Simulation summary

We ran r2SCAN+rVV10 on Ag (100) (Fm-3m) with a BaZrO3 (100) (Pm-3m) overlayer (remark: this method missed its lab check) and found that its out-of-plane optical permittivity ε_∞,⊥ of the film is 4.51.
We ran r2SCAN+rVV10 on Ti (0001) (P6_3/mmc) with a Ga2O3 (0001) (R-3c) overlayer, which rearranged (remark: carriers leaked into the film; this method missed its lab check) and found that its out-of-plane optical permittivity ε_∞,⊥ of the film is 3.96.
We ran r2SCAN+rVV10 on Ni (110) (Fm-3m) with a Ta2O5 (111) (C2/c) overlayer (remark: this method missed its lab check) and found that its out-of-plane optical permittivity ε_∞,⊥ of the film is 4.98.
We ran r2SCAN+rVV10 on VN (100) (Fm-3m) with a PbZrO3 (001) (Pbam) (distorted by relaxation) overlayer (remark: this method missed its lab check) and found that its out-of-plane optical permittivity ε_∞,⊥ of the film is 5.73.
When Pnma CaZrO3(100) on P42/mnm IrO2(100) is calculated with r2SCAN+rVV10 (remark: this method missed its lab check), the out-of-plane optical permittivity ε_∞,⊥ of the film is 4.32.
We ran r2SCAN+rVV10 on TiN (100) (Fm-3m) with a HfO2 (11-1) (P2_1/c) overlayer (remark: this method missed its lab check) and found that its out-of-plane optical permittivity ε_∞,⊥ of the film is 4.52.
We ran r2SCAN+rVV10 on P42/nmc ZrO2(001) on Im-3m Mo(100) (remark: this method missed its lab check) and found that its out-of-plane optical permittivity ε_∞,⊥ of the film is 4.69.
When Ta (100) (Im-3m) with a HfO2 (100) (Pca2_1) overlayer is calculated with r2SCAN+rVV10 (remark: this method missed its lab check), the out-of-plane optical permittivity ε_∞,⊥ of the film is 4.63.
When 1L MoS2 with a LaOF (001) (P4/nmm) overlayer is calculated with r2SCAN+rVV10 (remark: this method missed its lab check), the out-of-plane optical permittivity ε_∞,⊥ of the film is 3.15.
When TiAl (101) (P4/mmm) with an AlN (11-20) (P6_3mc) overlayer is calculated with r2SCAN+rVV10 (remark: this method missed its lab check), the out-of-plane optical permittivity ε_∞,⊥ of the film is 4.20.
When Ru (10-11) (P6_3/mmc) with a ScAl3N4 (010) (Cm) overlayer is calculated with r2SCAN+rVV10 (remark: this method missed its lab check), the out-of-plane optical permittivity ε_∞,⊥ of the film is 4.80.
When Mo (110) (Im-3m) with a ScAlN2 (110) (Pmc2_1) overlayer is calculated with r2SCAN+rVV10 (remark: this method missed its lab check), the out-of-plane optical permittivity ε_∞,⊥ of the film is 5.37.
We ran r2SCAN+rVV10 on Pd (110) (Fm-3m) with a LaAlO3 (110) (Pm-3m) (distorted by relaxation) overlayer (remark: this method missed its lab check) and found that its out-of-plane optical permittivity ε_∞,⊥ of the film is 4.47.
When TaC (100) (Fm-3m) with a LaOF (001) (P4/nmm) overlayer is calculated with r2SCAN+rVV10 (remark: this method missed its lab check), the out-of-plane optical permittivity ε_∞,⊥ of the film is 3.15.
We ran r2SCAN+rVV10 on TaN (100) (Fm-3m) with a LaOF (001) (P4/nmm) overlayer (remark: this method missed its lab check) and found that its out-of-plane optical permittivity ε_∞,⊥ of the film is 3.15.
When P42/nmc HfO2(001) on Pnma SrRuO3(101) is calculated with r2SCAN+rVV10 (remark: this method missed its lab check), the out-of-plane optical permittivity ε_∞,⊥ of the film is 4.44.
When MoO2 (001) (P4_2/mnm) with a SrF2 (111) (Fm-3m) overlayer is calculated with r2SCAN+rVV10 (remark: this method missed its lab check), the out-of-plane optical permittivity ε_∞,⊥ of the film is 2.18.
When WSi2 (001) (I4/mmm) with a SiC2N4 (100) (Pn-3m) (distorted by relaxation) overlayer is calculated with r2SCAN+rVV10 (remark: this method missed its lab check), the out-of-plane optical permittivity ε_∞,⊥ of the film is 2.40.
We ran r2SCAN+rVV10 on TaN (100) (Fm-3m) with a ZrO2 (111) (Fm-3m) (distorted by relaxation) overlayer (remark: this method missed its lab check) and found that its out-of-plane optical permittivity ε_∞,⊥ of the film is 5.24.
When MoN (10-10) (P6_3mc) with a HfO2 (001) (P4_2/nmc) overlayer is calculated with r2SCAN+rVV10 (remark: this method missed its lab check), the out-of-plane optical permittivity ε_∞,⊥ of the film is 4.47.
We ran r2SCAN+rVV10 on Pt (110) (Fm-3m) with a CaF2 (110) (Fm-3m) overlayer (remark: this method missed its lab check) and found that its out-of-plane optical permittivity ε_∞,⊥ of the film is 2.21.
When Ir (111) (Fm-3m) with a LaOF (101) (P4/nmm) overlayer is calculated with r2SCAN+rVV10 (remark: this method missed its lab check), the out-of-plane optical permittivity ε_∞,⊥ of the film is 3.42.
We ran r2SCAN+rVV10 on Pnma YScO3(100) on Fm-3m NiSi2(110) (remark: this method missed its lab check) and found that its out-of-plane optical permittivity ε_∞,⊥ of the film is 4.43.
We ran r2SCAN+rVV10 on P3121 GeO2(10-10) on Fm-3m Au(111) (remark: this method missed its lab check) and found that its out-of-plane optical permittivity ε_∞,⊥ of the film is 2.99.
When I-42m Zr3GeO8(001) on Im-3m Nb(100) is calculated with r2SCAN+rVV10 (remark: this method missed its lab check), the out-of-plane optical permittivity ε_∞,⊥ of the film is 4.56.
We ran r2SCAN+rVV10 on Fe (111) (Im-3m) with a SrF2 (111) (Fm-3m) overlayer (remark: this method missed its lab check) and found that its out-of-plane optical permittivity ε_∞,⊥ of the film is 2.18.
When WN (10-12) (P-6m2) with a PbZrO3 (001) (Pbam) (distorted by relaxation) overlayer is calculated with r2SCAN+rVV10 (remark: this method missed its lab check), the out-of-plane optical permittivity ε_∞,⊥ of the film is 5.73.
We ran r2SCAN+rVV10 on R-3c Al2O3(01-12) on Pnma NiSi(001) (remark: this method missed its lab check) and found that its out-of-plane optical permittivity ε_∞,⊥ of the film is 3.11.
We ran r2SCAN+rVV10 on I41/amd ZrSiO4(110) on P63/mmc Ti(10-10) (remark: this method missed its lab check) and found that its out-of-plane optical permittivity ε_∞,⊥ of the film is 3.83.
We ran r2SCAN+rVV10 on IrO2 (100) (P4_2/mnm) with a ZrO2 (100) (P4_2/nmc) (distorted by relaxation) overlayer (remark: this method missed its lab check) and found that its out-of-plane optical permittivity ε_∞,⊥ of the film is 5.26.
We ran r2SCAN+rVV10 on W (100) (Im-3m) with an AlF3 (01-12) (R-3c) overlayer (remark: this method missed its lab check) and found that its out-of-plane optical permittivity ε_∞,⊥ of the film is 1.98.
When Pnma LaLuO3(100) on Fm-3m VN(100) is calculated with r2SCAN+rVV10 (remark: this method missed its lab check), the out-of-plane optical permittivity ε_∞,⊥ of the film is 4.44.